{"compound": "a-Si3N4 surface bearing 4.3 NH2 groups and 4.3 NH groups per nm²", "system": "reaction Si(NCO)4 → SiC4N4O4* (in which the surface's Si-N bond parts), 1.16 nm² cell, gas at 10 Pa", "method": "transition-state theory on ωB97M-V//r²SCAN+rVV10", "remark": "r2SCAN+rVV10 missed its lab check on sticking probabilities; its edge-sharing tetrahedra may be unusually reactive; one patch of a glass that a learned potential made; the adsorbed and transition states count from slightly different forms of the surface; the product can fall back, so it assumes a further step that takes 1 s; the reference surface relaxed to a lower form; the slab has a lower form; the surface rearranged as it relaxed; with estimated vibrations", "log₁₀ of the net reaction rate per surface site (s⁻¹) at 150 °C, side reactions ignored": -2.8, "log₁₀ of the net reaction rate per surface site (s⁻¹) at 250 °C, side reactions ignored": -3.1, "log₁₀ of the net reaction rate per surface site (s⁻¹) at 350 °C, side reactions ignored": -3.3, "log₁₀ of the net reaction rate per surface site (s⁻¹) at 450 °C, side reactions ignored": -3.7}
{"compound": "clean W(110) surface", "system": "(cyclopentadienyl)tris(dimethylamido)zirconium adsorbed on a full inhibitor layer of butanethiol (bound by BuSH → C4H9S* + ½ H2; 6.1 per nm²), less one molecule per cell,, 1.48 nm² cell, gas at 10 Pa", "method": "transition-state theory on r²SCAN+rVV10", "remark": "not checked against measurements; the reference layer relaxed to a lower form; with estimated vibrations", "log10 of the equilibrium fractional coverage by the intact molecule at 250 °C, ignoring reactions": -9.8}
{"compound": "amorphous HfO2 with 6.7 OH/nm²", "system": "reaction C8H11O3Si* + H* → C8H12O3Si at a full inhibitor layer of trimethoxy(phenyl)silane (bound by SiPh(OMe)3 + H* → SiC8H11O2* + CH4O; 2.5 per nm²), 1.19 nm² cell", "method": "HSE06-D3(BJ)//r²SCAN+rVV10", "remark": "r2SCAN+rVV10 missed its lab check on layers' densities and losses; an unconfirmed saddle; one patch of a glass that a learned potential made", "activation energy barrier [eV]": 1.13}
{"compound": "amorphous SiO2 with 4.1 OH/nm²", "system": "reaction O-H* + SiH2I2 → O-SiH2I* + HI at a full inhibitor layer of (dimethylamino)trimethylsilane (bound by SiMe3(NMe2) + H* → SiC3H9* + C2H7N; 2.8 per nm²), less one molecule per cell,, 1.45 nm² cell, gas at 10 Pa", "method": "transition-state theory on rev-vdW-DF2//r²SCAN+rVV10", "remark": "not checked against measurements; from a constrained structure, not a true saddle; one patch of a glass that a learned potential made; the slab has a lower form; with estimated vibrations", "log₁₀ of the net reaction rate per surface site (s⁻¹) at 250 °C, side reactions ignored": -6.3, "log₁₀ of the net reaction rate per surface site (s⁻¹) at 400 °C, side reactions ignored": -5.1, "log₁₀ of the net reaction rate per surface site (s⁻¹) at 550 °C, side reactions ignored": -4.3}
{"compound": "Mo(110), with half a layer of O in threefold hollows (2×1)", "system": "bis(ethylcyclopentadienyl)ruthenium adsorbed on a full inhibitor layer of aniline (bound by aniline → C6H6N* + ½ H2; 3.9 per nm²), 1.82 nm² cell, gas at 10 Pa", "method": "transition-state theory on rev-vdW-DF2//r²SCAN+rVV10", "remark": "not checked against measurements; with estimated vibrations", "log10 of the equilibrium fractional coverage by the intact molecule at 250 °C, ignoring reactions": -9.4}
{"compound": "hydroxylated rutile SnO2(110), with 4.7 terminal OH and 4.7 bridging OH per nm²", "system": "reaction O-H* + Ru(EtCp)2 → O-Ru(EtCp)* + EtCpH (Ru(EtCp)2 = bis(ethylcyclopentadienyl)ruthenium) at a full inhibitor layer of (dimethylamino)trimethylsilane (bound by SiMe3(NMe2) + H* → SiC3H9* + C2H7N; 2.3 per nm²), 1.29 nm² cell", "method": "optB88-vdW//r²SCAN+rVV10", "remark": "not checked against measurements; from a constrained structure, not a true saddle; its electronic state is in doubt; sensitive to the slab's thickness", "transition-state energy relative to the separated reactants [eV]": 4.95, "ΔE‡ (from the adsorbed state) [eV]": 5.64, "change in transition-state energy due to the inhibitor (inhibited − uninhibited, most favorable site on each) [eV]": 4.11}
{"compound": "clean (100) surface of TiN", "system": "reaction Ru(tmm)(CO)3 → Ru(tmm)(CO)2* + CO* (Ru(tmm)(CO)3 = tricarbonyl(trimethylenemethane)ruthenium) at a full inhibitor layer of iodoethane (bound by EtI → C2H5* + I*; 1.7 per nm²), less one molecule per cell,, 1.78 nm² cell", "method": "r²SCAN+rVV10", "remark": "an unconfirmed saddle; its electronic state is in doubt", "Ru–C distance between the reacting atoms in the transition state [Å]": 2.50, "C–Ti distance between the reacting atoms in the transition state [Å]": 2.29}
{"compound": "disordered RuO2 layer on Ru(0001), with 3.8 OH per nm² (a model of ruthenium's native oxide), carrying the product of O-H* + MoOF4 → O-MoOF3* + HF", "system": "reaction MoOF3* + H2 → MoHOF2* + HF, 1.57 nm² cell", "method": "RPBE//r²SCAN+rVV10", "remark": "not checked against measurements; its electronic state is in doubt; one patch of a glass that a learned potential made", "ΔE‡ (from the adsorbed state) [eV]": 1.50, "transition-state energy relative to the separated reactants [eV]": 1.62, "ΔE_r for forming the adsorbed products from the non-interacting reactants [eV]": 1.31, "energy of the separated products relative to the separated reactants [eV]": 1.06, "E_des of the gaseous product [eV]": -0.25}
{"compound": "amorphous MoO3 with 4.1 OH/nm² (model of the native oxide on Mo)", "system": "reaction [C4H9O3P]H* + MoCl5 → [C4H9O3P]MoCl4* + HCl at a full inhibitor layer of butylphosphonic acid (bound by BuPO3H2 + OH* → PC4H10O3* + H2O; 3.4 per nm²), 1.46 nm² cell, gas at 10 Pa", "method": "transition-state theory on rev-vdW-DF2//r²SCAN+rVV10", "remark": "not checked against measurements; from a constrained structure, not a true saddle; one patch of a glass that a learned potential made; the products lie above the transition state; with estimated vibrations", "Arrhenius activation energy at 400 °C, relative to the adsorbed state [eV]": 0.65, "log10 of the forward rate constant from the adsorbed state (s⁻¹) at 400 °C": 8.3, "base-10 logarithm of the reactive sticking coefficient, 400 °C": -4.2}
{"compound": "(0001)-oriented hexagonal La2O3 with a hydroxyl-terminated surface carrying 10.0 OH sites per nm²", "system": "reaction O-H* + Hf(NMe2)4 → O-Hf(NMe2)3* + HNMe2 (Hf(NMe2)4 = tetrakis(dimethylamido)hafnium) at a full inhibitor layer of aniline (bound by aniline + OH* → C6H6N* + H2O; 3.3 per nm²), 1.20 nm² cell", "method": "r²SCAN+rVV10", "remark": "an unconfirmed saddle; the slab has a lower form; the surface has many forms, and lower ones may exist", "transition-state Bader charge of the reacting O atom [e]": -1.29, "transition-state Bader charge of the reacting H atom [e]": 0.53, "transition-state Bader charge of the reacting Hf atom [e]": 2.45, "transition-state Bader charge of the reacting N atom [e]": -1.26}
{"compound": "clean Cu(111) surface", "system": "reaction Ru(PhEt)(Et-chd) → Ru(Et-chd)* + PhEt* (Ru(PhEt)(Et-chd) = (1-ethyl-1,4-cyclohexadiene)(ethylbenzene)ruthenium) at a full inhibitor layer of 3-hexyne (bound by hexyne → C6H9* + ½ H2; 2.7 per nm²), less one molecule per cell,, 1.48 nm² cell", "method": "rev-vdW-DF2//r²SCAN+rVV10", "remark": "not checked against measurements; the inhibitors move aside, over an unknown barrier", "ΔE_r for forming the adsorbed products from the non-interacting reactants [eV]": -0.03}
{"compound": "clean (100) surface of TiC", "system": "reaction [C4H9S]* + Ru(tmm)(CO)3 → [C4H9S]Ru(tmm)(CO)2* + CO (Ru(tmm)(CO)3 = tricarbonyl(trimethylenemethane)ruthenium) at a full inhibitor layer of butanethiol (bound by BuSH → C4H9S* + H*; 2.5 per nm²), 1.21 nm² cell, gas at 10 Pa", "method": "transition-state theory on r²SCAN+rVV10", "remark": "not checked against measurements; a spectator ligand has slipped on or left its metal; from a constrained structure, not a true saddle; with estimated vibrations", "log₁₀ of the net reaction rate per surface site (s⁻¹) at 150 °C, side reactions ignored": -17.7, "log₁₀ of the net reaction rate per surface site (s⁻¹) at 250 °C, side reactions ignored": -14.9, "log₁₀ of the net reaction rate per surface site (s⁻¹) at 350 °C, side reactions ignored": -13.0}